Simulation summary

r²SCAN shifted to the HSE06 gap + SOC gives KNa2TlI4 [P2/m] a lowest photon energy with direct absorption coefficient α_dir ≥ 1 μm⁻¹ of 3.65 eV, a calculated absorption onset relative to the band gap of 0.12 eV, a lowest photon energy with direct absorption coefficient α_dir ≥ 10 μm⁻¹ of 3.93 eV, an optical absorption coefficient for vertical transitions at a wavelength of 589 nm of 0.00 per μm and an ideal PCE at 0.5 μm absorber thickness (direct transitions only) of 0.7 %.
DFT (r2SCAN) gives Na3Ca2RuO6 [#12] an enthalpy of formation of -2.15 eV/atom.